## copper diffusion along the CSL heterointerface of Ir(111) and O-terminated low-quartz SiO$_2$(0001), near-coincidence 13:4 cell, rotated through 13.9°, SiO$_2$ layer under -0.4% and -0.4% in-plane strain
GGA-PBEsol results
remark: the same calculation in r2SCAN missed its lab check; an idealized interface
migration barrier of the pair of substitutional Cu and a vacancy on Ir sites (along [-101]): 2.56 eV
migration barrier of the pair of substitutional Cu and a vacancy on Ir sites (along [1-21]): 2.56 eV
migration barrier of the Cu interstitial or interstitialcy (along [-101]): 0.79 eV
migration barrier of the Cu interstitial or interstitialcy (along [1-21]): 0.79 eV